BeSiN$_{2}$ (P-4m2), temperature: 300
functional: HSE06
lattice thermal conductivity along the c axis at room temperature (BTE, HSE06): 182.16 W m-1 K-1